[LDA] trigonal Nb2WS2Se4 [P3m1]: electronic DOS in a window of about ±0.2 eV centered on the Fermi energy = 0.605 states/eV per atom
[MGGAC] monoclinic Nb2Co7 [C2/m]: electronic DOS in a window of about ±0.2 eV centered on the Fermi energy = 0.999 states/eV per atom, electron spin polarization in an energy window around EF = -44.91 %, maximum local spin moment = 1.717 μ_B
[r²SCAN] trigonal KSc2Br6 [P-31m]: electronic DOS in a window of about ±0.2 eV centered on the Fermi energy = 1.125 states/eV per atom
[LDA] CuCo2Ni [I-4m2]: electronic DOS in a window of about ±0.2 eV centered on the Fermi energy = 1.127 states/eV per atom, average vF = 2.505 10⁵ m/s, electron spin polarization in an energy window around EF = -68.78 %, GH = 101.8 GPa, VRH Young's modulus = 267.9 GPa, second-order elastic constant C11 = 313.7 GPa
[MS-PBEl] In3Ag2Co2Sb3 [P3m1], -3.6% uniaxial strain along [1-100]: electronic DOS in a window of about ±0.2 eV centered on the Fermi energy = 0.502 states/eV per atom
[GGA-PBEsol] cubic Nb3Cu [Pm-3n]: electronic DOS in a window of about ±0.2 eV centered on the Fermi energy = 1.377 states/eV per atom, GH = 72.12 GPa, VRH Young's modulus = 191.3 GPa, second-order elastic constant C11 = 332.4 GPa, second-order elastic constant C12 = 109.2 GPa, second-order elastic constant C44 = 53.46 GPa
[r²SCAN] hexagonal Nb4Al3 [P6/mmm]: electronic DOS in a window of about ±0.2 eV centered on the Fermi energy = 0.847 states/eV per atom
[WC] cubic Nb7Ni [Im-3m], in the V7Ni lattice: electronic DOS in a window of about ±0.2 eV centered on the Fermi energy = 0.708 states/eV per atom, maximum local spin moment = 0.000 μ_B
[vdW-DF-C09] orthorhombic Zr5In [Cmmm]: electronic DOS in a window of about ±0.2 eV centered on the Fermi energy = 1.129 states/eV per atom
[GGA-PBEsol] orthorhombic Co5Ge3 [Cmmm]: electronic DOS in a window of about ±0.2 eV centered on the Fermi energy = 0.643 states/eV per atom, electron spin polarization in an energy window around EF = -2.84 %, maximum local spin moment = 0.416 μ_B
[AM05] rhombohedral NbVRu3Si2 [R3m], (0001) in-plane biaxial strain of +3%, no out-of-plane cell relaxation: electronic DOS in a window of about ±0.2 eV centered on the Fermi energy = 0.120 states/eV per atom
[GGA-PBEsol] rhombohedral In2CO [R-3m], (0001) in-plane biaxial strain of +1.6%, no out-of-plane cell relaxation: electronic DOS in a window of about ±0.2 eV centered on the Fermi energy = 0.137 states/eV per atom, E_strained − E_unstrained = 6.523 meV/atom, average in-plane stress (σxx + σyy)/2 (tensile > 0) = 4.543 GPa
[r²SCAN] orthorhombic ZrNbW [Imma]: electronic DOS in a window of about ±0.2 eV centered on the Fermi energy = 1.051 states/eV per atom
[rev-vdW-DF2] rhombohedral Sc4NiZnAlGa [R3m]: electronic DOS in a window of about ±0.2 eV centered on the Fermi energy = 0.657 states/eV per atom
[GGA-PBEsol] orthorhombic ordered Sn0.5Si2.5C [Pmm2]: electronic DOS in a window of about ±0.2 eV centered on the Fermi energy = 0.283 states/eV per atom
[MGGAC] Zr2AuGa3 [R-3m], +2.4% biaxial strain in the (11-20) plane, other dimensions held: electronic DOS in a window of about ±0.2 eV centered on the Fermi energy = 0.515 states/eV per atom
[GGA-PBEsol] monoclinic W2S3 [P21/m], +1% (001) biaxial strain: electronic DOS in a window of about ±0.2 eV centered on the Fermi energy = 0.389 states/eV per atom, E_strained − E_unstrained = 1.970 meV/atom, average in-plane stress (σxx + σyy)/2 (tensile > 0) = 2.126 GPa
[GGA-PBEsol] tetragonal La3RhS2 [I4/mmm] (remark: doubtful): electronic DOS in a window of about ±0.2 eV centered on the Fermi energy = 0.815 states/eV per atom
[mBEEF] ZrCo5 [F-43m]: electronic DOS in a window of about ±0.2 eV centered on the Fermi energy = 0.939 states/eV per atom, electron spin polarization in an energy window around EF = -63.40 %, maximum local spin moment = 1.910 μ_B
[HSE] tetragonal Ir2Cu2Al3 [I4mm]: electronic DOS in a window of about ±0.2 eV centered on the Fermi energy = 0.182 states/eV per atom
[vdW-DF-cx] trigonal Lu3PBi2 [P-3m1], (0001) in-plane biaxial strain of -2.25%, no out-of-plane cell relaxation: electronic DOS in a window of about ±0.2 eV centered on the Fermi energy = 0.239 states/eV per atom
[vdW-DF3-opt2] hexagonal Zr2NiSbP [P63/mmc], in the Zr2NiAsP lattice (remark: doubtful): electronic DOS in a window of about ±0.2 eV centered on the Fermi energy = 0.342 states/eV per atom
[rev-vdW-DF2] Ti3STe5 [P3m1], +3% biaxial strain in the (0001) plane, other dimensions held: electronic DOS in a window of about ±0.2 eV centered on the Fermi energy = 0.550 states/eV per atom, E_strained − E_unstrained = 14.32 meV/atom, average in-plane stress (σxx + σyy)/2 (tensile > 0) = 2.937 GPa
[LAK] tetragonal Ta3Pd2 [I4/mmm], +1.5% (100) biaxial strain: electronic DOS in a window of about ±0.2 eV centered on the Fermi energy = 0.656 states/eV per atom
[WC] hexagonal Pt2Zn4InSi [P-6m2]: electronic DOS in a window of about ±0.2 eV centered on the Fermi energy = 0.193 states/eV per atom
[GGA-PBEsol] rhombohedral Ir3In4 [R-3m]: electronic DOS in a window of about ±0.2 eV centered on the Fermi energy = 0.478 states/eV per atom
[GGA-PBEsol] monoclinic CeCO [C2/m]: electronic DOS in a window of about ±0.2 eV centered on the Fermi energy = 1.496 states/eV per atom
[WC] Bi2FeAlO6 [P4/mmm]: electronic DOS in a window of about ±0.2 eV centered on the Fermi energy = 0.364 states/eV per atom, electron spin polarization in an energy window around EF = -62.38 %, maximum local spin moment = 3.493 μ_B
[GGA-PBEsol] VGe2 [P6222], +1.2% biaxial strain in the (11-20) plane: electronic DOS in a window of about ±0.2 eV centered on the Fermi energy = 0.651 states/eV per atom, E_strained − E_unstrained = 4.519 meV/atom, average in-plane stress (σxx + σyy)/2 (tensile > 0) = 4.135 GPa
[r²SCAN] Ti3NbFe [C2/m]: electronic DOS in a window of about ±0.2 eV centered on the Fermi energy = 0.968 states/eV per atom
[rMS-RPBEl] Nb3TiC2Ge2 [P3m1]: electronic DOS in a window of about ±0.2 eV centered on the Fermi energy = 0.471 states/eV per atom
[TM] tetragonal ZrTiSi [I4/mmm]: electronic DOS in a window of about ±0.2 eV centered on the Fermi energy = 0.920 states/eV per atom